Computed values

PdNi (101̄1) (R3̄m), 4.6 Å thick by GGA-PBE -> ⟨d_NN⟩ 2.489 Å, vertical distance between the film's topmost and bottommost nuclei 3.772 Å, shortest nearest-neighbor distance 2.415 Å
BeZnO₂ (110) (I4̄2d), 6.1 Å thick by GGA-PBE -> ⟨d_NN⟩ 1.675 Å, vertical distance between the film's topmost and bottommost nuclei 4.898 Å, shortest nearest-neighbor distance 1.540 Å
indium monotelluride (InTe) (P6₃/mmc), (101̄0) face, 15.0 Å thick by GGA-PBE -> ⟨d_NN⟩ 3.093 Å, vertical distance between the film's topmost and bottommost nuclei 13.63 Å, shortest nearest-neighbor distance 3.047 Å
chalcopyrite cadmium tin phosphide (110), 8.3 Å thick by r²SCAN -> ⟨d_NN⟩ 2.499 Å, vertical distance between the film's topmost and bottommost nuclei 7.059 Å, shortest nearest-neighbor distance 2.416 Å
Al3BP4 (Cm), (010) surface, 7.4 Å film by GGA-PBE -> ⟨d_NN⟩ 2.156 Å, vertical distance between the film's topmost and bottommost nuclei 6.640 Å, shortest nearest-neighbor distance 1.922 Å
NbRu₂Ti (110) (Fm3̄m), 8.7 Å thick by GGA-PBEsol -> ⟨d_NN⟩ 2.596 Å, vertical distance between the film's topmost and bottommost nuclei 6.701 Å, shortest nearest-neighbor distance 2.498 Å
AuCu (Pmmn), (100) surface, 4.2 Å film by GGA-PBEsol -> ⟨d_NN⟩ 2.550 Å, vertical distance between the film's topmost and bottommost nuclei 2.878 Å, shortest nearest-neighbor distance 2.453 Å
LaY (112̄0) (P6̄m2), 8.9 Å thick by DFT-LDA -> ⟨d_NN⟩ 3.427 Å, vertical distance between the film's topmost and bottommost nuclei 7.100 Å, shortest nearest-neighbor distance 3.391 Å
SrAl₂Si₂ (112̄0) (P3̄m1), 8.4 Å thick by GGA-PBEsol -> ⟨d_NN⟩ 2.598 Å, vertical distance between the film's topmost and bottommost nuclei 6.526 Å, shortest nearest-neighbor distance 2.436 Å
Pb3SnO4 (Pm), sheet, 2 layers by rev-vdW-DF2 -> ⟨d_NN⟩ 2.212 Å, separation of the outermost nuclei along the surface normal 8.749 Å, mean interlayer distance 5.976 Å
Hf₂ZrC₃ (010) (Immm), 4.6 Å thick by GGA-PBEsol -> ⟨d_NN⟩ 2.201 Å, vertical distance between the film's topmost and bottommost nuclei 2.263 Å, shortest nearest-neighbor distance 2.193 Å
MoSi2C3 (Imm2), (010) surface, 14.4 Å film by GGA-PBEsol -> ⟨d_NN⟩ 1.864 Å, vertical distance between the film's topmost and bottommost nuclei 12.89 Å, shortest nearest-neighbor distance 1.772 Å
RhCuAl₂ (110) (P4/mmm), 4.2 Å thick by GGA-PBEsol -> ⟨d_NN⟩ 2.551 Å, vertical distance between the film's topmost and bottommost nuclei 2.120 Å, shortest nearest-neighbor distance 2.539 Å
rhombohedral antimony (112̄0) (R3̄m), 4.3 Å thick by GGA-PBEsol -> ⟨d_NN⟩ 2.874 Å, vertical distance between the film's topmost and bottommost nuclei 1.826 Å, shortest nearest-neighbor distance 2.874 Å
CaBeTiPb2 (P4/nmm), (100) surface, 6.7 Å film by GGA-PBE -> ⟨d_NN⟩ 2.727 Å, vertical distance between the film's topmost and bottommost nuclei 5.252 Å, shortest nearest-neighbor distance 2.518 Å
ordered Sc₀.₅In₀.₂₅Ga₀.₂₅N (010) (P2₁/m), 7.9 Å thick by GGA-PBEsol -> ⟨d_NN⟩ 2.061 Å, vertical distance between the film's topmost and bottommost nuclei 6.762 Å, shortest nearest-neighbor distance 1.926 Å
ordered Sn₀.₅Ge₀.₅S (010) (Cm), 3.9 Å thick by DFT-LDA -> ⟨d_NN⟩ 2.469 Å, vertical distance between the film's topmost and bottommost nuclei 2.197 Å, shortest nearest-neighbor distance 2.416 Å
CoNi₂Al₃ (101̄0) (P3̄m1), 7.0 Å thick by GGA-PBEsol -> ⟨d_NN⟩ 2.378 Å, vertical distance between the film's topmost and bottommost nuclei 5.737 Å, shortest nearest-neighbor distance 2.315 Å
Si, (001) film, about 10 Å thick, with Ge for the outermost Si by GGA-PBEsol -> ⟨d_NN⟩ 2.454 Å, separation of the outermost nuclei along the surface normal 9.114 Å, shortest interatomic distance between a substituted site and the remainder of the film 2.478 Å
Co₂PtNi₂ (112̄0) (R3m), 7.7 Å thick by GGA-PBEsol -> ⟨d_NN⟩ 2.378 Å, vertical distance between the film's topmost and bottommost nuclei 6.777 Å, shortest nearest-neighbor distance 2.300 Å
CoNiGe₂ (100) (Pmn2₁), 3.4 Å thick by GGA-PBE -> ⟨d_NN⟩ 2.315 Å, vertical distance between the film's topmost and bottommost nuclei 2.346 Å, shortest nearest-neighbor distance 2.315 Å
Zr₂N (001) (P4₂/mnm), 8.2 Å thick by GGA-PBEsol -> ⟨d_NN⟩ 2.158 Å, vertical distance between the film's topmost and bottommost nuclei 6.328 Å, shortest nearest-neighbor distance 2.070 Å
ordered Sn₀.₅Ge₀.₅Se₀.₅Te₀.₅ (112̄0) (R3m), 8.4 Å thick by GGA-PBEsol -> ⟨d_NN⟩ 2.681 Å, vertical distance between the film's topmost and bottommost nuclei 6.458 Å, shortest nearest-neighbor distance 2.582 Å
MoReS4 (Pm), sheet, 3 layers by PBE+D3(BJ) -> ⟨d_NN⟩ 2.386 Å, separation of the outermost nuclei along the surface normal 15.34 Å, mean interlayer distance 6.020 Å